DFT results

YAG (YAG) (Ia-3d), Al-site Ru, 16a site, CN = 6 (O), d_avg = 1.92 Å
functional: DD-RSH-CAM
Ru–O nearest-neighbour bond length for charge +3: 1.92 angstrom
magnitude of the Ru displacement from its lattice site for defect charge +3: 0.01 angstrom
Ru–O nearest-neighbour bond length for charge +2: 1.92 angstrom
magnitude of the Ru displacement from its lattice site for defect charge +2: 0.00 angstrom
Ru–O nearest-neighbour bond length for charge +1: 1.97 angstrom
magnitude of the Ru displacement from its lattice site for defect charge +1: 0.00 angstrom

a-InGaZnO (In:Ga:Zn = 10:1:1), In atom (neighbours O at 2.08, 2.14, 2.17, 2.21, 2.27 and 2.31 Å; nearest metal In at 3.21 Å; 4.69 Å from the defect) at an O vacancy (charge +1; the missing O was bonded to 4 In; nearest metals In at 2.2 Å, In at 2.2 Å, In at 2.3 Å, In at 2.3 Å and In at 3.4 Å)
functional: DFT-r2SCAN
remark: a learned potential made the glass; it may ionize in a larger cell; this form is never the stable one in HSE06
s-projected atomic spin population (PAW sphere): 0.006 electrons
on-site p spin magnetisation within the PAW radius: 0.002 electrons
d component of the site-projected spin magnetisation (PAW sphere): 0.001 electrons

alpha-aluminum oxide, Al-site Zn, net charge -1 per defect, number density 1 x 10^20/cm^3, scattering by free charge carriers excluded
functional: HSE06 (partly with r2SCAN force constants) + T-matrix and Boltzmann transport
remark: the same calculation in r2SCAN missed its lab check on dopants that give free carriers
average phonon-defect scattering rate at 2 THz due to the mass difference only: 0.17 ns⁻¹
average phonon-defect scattering rate at 3 THz due to the mass difference only: 1.1 ns⁻¹
average phonon-defect scattering rate at 4 THz due to the mass difference only: 5.3 ns⁻¹
average phonon-defect scattering rate at 6 THz due to the mass difference only: 97 ns⁻¹
average phonon-defect scattering rate at 8 THz due to the mass difference only: 82 ns⁻¹
average phonon-defect scattering rate at 12 THz due to the mass difference only: 36 ns⁻¹

Ge,Ti-codoped polar orthorhombic Hf0.5Zr0.5O2 (Pca2₁) with 6.25% Ge and 6.25% Ti on the cation sites, zero stress, single Hf14Zr14Ge2Ti2O64 SQS, single domain, axis 1 ∥ long axis, axis 3 ∥ P (fluorite reference)
functional: r2SCAN+rVV10
frozen-ion elastic constant C33: 449 GPa

fluorine incorporated in place of oxygen in an amorphous oxide of In, Ga and Zn in the atomic ratio 1:4:1, on a threefold O site with Ga neighbors at 1.80, 1.81 and 2.03 Å in the pristine host, Fermi energy at the conduction band edge, with respect to ½F2 and ½O2
functional: DFT-r2SCAN
remark: a learned potential made the glass; not checked against measurements; one site in one model
E_f (q = +1): -0.69 eV

TiN (100), bare, reaction RuO4 → RuO3* + O* at a full inhibitor layer of butanal (bound by butanal → C4H7O* + ½ H2; 5.6 per nm²), lateral cell area: 1.78 nm²
functional: optB88-vdW//r2SCAN+rVV10
remark: not checked against measurements; other bonds change too; the inhibitors move aside, over an unknown barrier
E(adsorbed products) − E(separated reactants): -6.43 eV

clean Pt(111), C atom (in CO; bonded to O, and to 3 Pt of the surface) of the adsorbed product of the step Ru(dmbd)(CO)3 → Ru(dmbd)(CO)2* + CO* (dmbd = 2,3-dimethylbutadiene), adsorbed at an areal density of 0.94/nm²
functional: RPBE ΔSCF on r2SCAN+rVV10 geometries
remark: its lab check passed, but had no case like this; the program warned about the relaxation's electronic state; the product may have lower forms
binding energy of the C 1s photoemission line (zero at the Fermi level, calibrated using one measured line): 285.72 eV

an extra Al atom in amorphous SiO2 of low density, Fermi level at mid-gap
functional: DD-PBE0 on r2SCAN geometries
remark: not checked against measurements; the glass is a bond-switching model; a higher charge may be more stable
stable charge state q: 1 e

the reaction MoO2I* → MoO2* + I* on Mo(321)
functional: optB88-vdW//rev-vdW-DF2
remark: the same calculation in rev-vdW-DF2 missed its lab check
intrinsic activation energy of the surface step, from the adsorbed reactant: 0.13 eV

low-cristobalite SiO2(101) with 4.9 single silanol groups per square nanometre, reaction O-MoCl4* + MeOH → O-MoCl3(OMe)* + HCl (co-reactant's ligand exchange; following O-H* + MoCl5 → O-MoCl4* + HCl; the grafted Mo is bonded to one O of the surface), 1.63 nm² slab cell
functional: r2SCAN+rVV10
Mo-O bond length of the newly formed bond in the product: 1.80 angstrom
H-O bond length of the newly formed bond in the product: 0.96 angstrom

gas-phase reaction [Ti(SMe)4]2 → 2 Ti(SMe)4
functional: a collision-limit estimate on r2SCAN-D4//PBE0-D3(BJ)
remark: not checked against measurements; at the collision or kT/h limit
log10 of the upper limit to the high-pressure-limit rate constant (s⁻¹) at 400 °C: 13.1

amorphous Ta4N with an Ta vacancy, mean value over the sites sampled
functional: DFT-r2SCAN
remark: not checked against measurements; a learned potential made the glass; sites were chosen for an easy hop of the host's atom
E_f (vs. bulk Ta): 3.10 eV